Computed values

crystal & case & functional & remark & binding energy of the reactant to the surface (negative if bound) [eV] \\
\hline
hydroxylated monoclinic HfO2(-111), with 2.3 terminal OH and 2.3 bridging OH per nm² & reaction O-H* + GaMe3 → O-GaMe2* + CH4 (first ligand exchange), 1.31 nm² cell & RPBE//r²SCAN+rVV10 & not checked against measurements; includes a rearrangement of the surface; other bonds change too & 0.37 \\